Computed values

compound  space group  system  functional  remark  result
monoclinic Sn$_3$Ge$_{13}$  Cm, No. 8  -  r2SCAN  -  lattice constant a 7.157 Å; lattice constant b 4.125 Å; lattice constant c 27.33 Å
tetragonal Ti$_4$VPd$_3$(110) surface  P4/mmm, No. 123  thickness t = 8.1 Å  r2SCAN  doubtful: the average over energy may be far from the value at the Fermi level itself, and can even change the other way  density of states within about 0.2 eV of the Fermi level 1.215 states/eV per atom
Sc2TaNbO8  Immm  -  mBJ  -  mean electron mass 1.13 electron masses
MoFe4Pt  F-43m  neutral Fe-on-Pt antisite, 24-atom cell  r2SCAN+rVV10  doubtful  density of states within about 0.4 eV of the Fermi level 0.749 states/eV per atom; spin polarisation near the Fermi level -28.17 %; net spin moment of the cell 36.3 μB; largest spin moment on one atom 3.091 μB
triclinic CuSbS$_2$  P$\bar{1}$, No. 2  -  r2SCAN  -  lattice constant a 4.748 Å; lattice constant b 6.346 Å; lattice constant c 12.62 Å
rhombohedral Al$_2$B$_5$N$_5$As$_2$  R3m, No. 160  $\mathrm{P_{N}}$ (site 4 of 5), 5% P-doped  rVV10  -  density of states within about 0.4 eV of the Fermi level 0.074 states/eV per atom
monoclinic Ga$_4$N$_2$PAs(010) surface  Cm, No. 8  thickness t = 3.5 Å  r2SCAN+D4  -  computed smallest direct gap 2.552 eV
Sr2RhAuC  P4/mmm  -  r2SCAN  -  lattice constant a 5.476 Å; lattice constant c 3.841 Å; density 7.024 g/cm³; mean distance to the nearest neighbour 2.532 Å; mean distance from C to its 2 nearest neighbours 1.920 Å
NbTi2Te2Se4  C2/m  -  optB88-vdW  doubtful: it includes the strain energy of another functional's geometry  energy of mixing from NbTi2Te6 and NbTi2Se6 in the C2/m structure -5.746 meV/atom
rhombohedral MnNiF$_6$(11$\bar{2}$0) surface  R$\bar{3}$, No. 148  thickness t = 12.4 Å  r2SCAN+rVV10  -  ionization potential 8.29 eV
rhombohedral Ba$_2$LaTaO$_6$  R$\bar{3}$, No. 148  -  HSE06  -  computed widest gap near the Fermi level 5.184 eV; computed gap between filled and empty levels 5.184 eV
monoclinic PbCd$_3$S$_4$(010) surface  Cm, No. 8  thickness t = 4.2 Å  HSE06  -  electron affinity 2.87 eV
orthorhombic Ru$_3$Ir  Pmmn, No. 59  -  r2SCAN  -  lattice constant a 4.293 Å; lattice constant b 5.431 Å; lattice constant c 4.708 Å; density 14.99 g/cm³; mean distance to the nearest neighbour 2.656 Å; shortest distance between two atoms 2.653 Å
orthorhombic TaWSi(010) surface  Ima2, No. 46  thickness t = 12.0 Å  PBEsol  -  surface energy 3.25 J/m²
Sc2Pd8Te  P4/mmm  Ta substituting for Sc, 1 in 6  HSE06  -  density of states within about 0.4 eV of the Fermi level 0.208 states/eV per atom
tetragonal Ta$_2$Co  I4/mcm, No. 140  $\mathrm{Mg_{Co}}$, site fraction 1/8  HSE06  -  density of states within about 0.4 eV of the Fermi level 0.663 states/eV per atom
rhombohedral In$_5$N$_3$P$_2$  R3m, No. 160  $\mathrm{V_{N}}^{0}$ (site 1 of 3), 30 atoms per supercell, pure elements as reference  PET-OMAD-S (machine-learned potential)  -  defect formation energy 1.06 eV
monoclinic SnZnS$_2$  Cm, No. 8  2D sheet, 1-layer slab  GW (G0W0@PBE)  -  computed band gap 3.52 eV
tetragonal La$_3$Ni$_2$N$_3$P$_2$  I4/mmm, No. 139  -  SG4  -  density of states within about 0.4 eV of the Fermi level 0.315 states/eV per atom
rhombohedral Sr$_3$Ta$_2$O$_8$  R$\bar{3}$m, No. 166  $\mathrm{V_{Sr}}^{0}$ (4-fold site), calculated in a cell of 52 atoms  r2SCAN  doubtful: the cell's symmetry or starting geometry may have kept it from a lower structure  mean outward shift of the defect site's first shell of neighbours -0.028 Å; largest shift of a host atom 0.747 Å
rhombohedral Sr$_2$NiCu  R3m, No. 160  -  MACE-MPA-0 (machine-learned potential)  -  bulk modulus 26 GPa
V2Ga  -  (110) film, about 11 Å thick, with Ge for the outermost Ga  PBEsol  -  mean distance to the nearest neighbour 2.500 Å; height between the outermost atoms 9.271 Å; distance from a replaced site to the nearest atom of the rest of the film 2.651 Å
tetragonal MnAg$_3$S$_4$(100) surface  I$\bar{4}$2m, No. 121  thickness t = 8.4 Å  r2SCAN  -  density of states within about 0.2 eV of the Fermi level 0.364 states/eV per atom; spin polarisation near the Fermi level 83.06 %; largest spin moment on one atom 3.275 μB
AsO$_2$  -  $\mathrm{P_{O}}$ (site 1 of 3) in a sheet, site fraction 1/16  PBEsol  -  substitution energy 3.44 eV